{"formula": "tausonite (strontium titanate)", "xc": "GW (G0W0 from PBE)", "calculated energy band gap [eV]": 3.20, "experimental value": "band gap = 3.2 eV (cubic perovskite)"}
{"formula": "ordered Hf0.4Ti0.6N", "sg": "C2/m, no. 12", "case": "biaxially strained by +1% in the (001) plane", "xc": "GGA-PBEsol", "calculated energy band gap [eV]": 0.00}
{"formula": "ordered W0.5Mo0.5Te2", "case": "sheet, biaxial in-plane strain ε = +2.4%", "xc": "revTPSS", "calculated energy band gap [eV]": 1.00}
{"formula": "HfSi5N8", "sg": "Pm, no. 6", "xc": "HSE06@PBE", "calculated energy band gap [eV]": 4.26}
{"formula": "PtHfSi", "sg": "F-43m, no. 216", "case": "in the unit cell of TiPtSi", "xc": "GW (G0W0 from PBE)", "calculated energy band gap [eV]": 1.88}
{"formula": "AlB3N4", "sg": "Imm2, no. 44", "xc": "vdW-DF-cx", "calculated energy band gap [eV]": 2.30}
{"formula": "CaSnSe2", "sg": "R-3m", "xc": "revTPSS", "calculated energy band gap [eV]": 1.04}
{"formula": "SiGe", "sg": "R-3m", "xc": "HSE06@PBE", "calculated energy band gap [eV]": 0.97, "experimental value": "Si0.5Ge0.5 (alloy, amorphous): optical gap = 1.45 eV (film, hydrogenated a-Si,Ge:H, about 50 at.% Ge, glow discharge, Tauc plot)"}
{"formula": "Mg3Zn2O5", "sg": "R-3m", "xc": "GGA-PBE", "calculated energy band gap [eV]": 2.83}
{"formula": "Bi4PO4Br", "sg": "C2/m", "xc": "HSE06", "calculated energy band gap [eV]": 1.00}
{"formula": "WMo2O9", "sg": "P-3m1, no. 164", "case": "at a pressure of 5 GPa", "xc": "HSE06", "calculated energy band gap [eV]": 1.10}
{"formula": "InSc2Y3Sb6", "sg": "P3m1, no. 156", "xc": "HSE06", "calculated energy band gap [eV]": 0.00}